Calculated properties

Calculations on a (100)-oriented surface of monoclinic TaWSi$_4$ [C2/m] (16.0-Å-thick slab) with PBE yield a density of states within about 0.2 eV of the Fermi level of 0.438 states/eV per atom. With LDA, we obtain for monoclinic ordered W$_{0.5}$Mo$_{0.5}$Si$_2$ [C2/m] a density of states within about 0.2 eV of the Fermi level of 0.086 states/eV per atom. Calculations on a (11-20) film of Ca2N (about 9 Å thick, with Mg for the outermost Ca) with PBEsol yield a density of states within about 0.2 eV of the Fermi level of 0.385 states/eV per atom. Calculations on CuAl2-type Zr$_2$Ni with PBE yield a density of states within about 0.2 eV of the Fermi level of 1.081 states/eV per atom. Calculations on a slab model of the (10$\bar{1}$0) surface of Ti$_2$Ga (~8 Å thick, outermost Ga replaced by Tl) with PBE yield a density of states within about 0.2 eV of the Fermi level of 1.321 states/eV per atom. With PBE+D3(BJ), we obtain for HfTe2 [P63mc] a density of states within about 0.2 eV of the Fermi level of 0.305 states/eV per atom. With PBEsol, we obtain for B33 NiTi [Cmcm] a density of states within about 0.2 eV of the Fermi level of 0.645 states/eV per atom. Calculations on a (100)-oriented surface of tetragonal Ni$_2$B (dinickel boride) [I4/mcm] (9.9-Å-thick slab) with LDA yield a density of states within about 0.2 eV of the Fermi level of 0.710 states/eV per atom.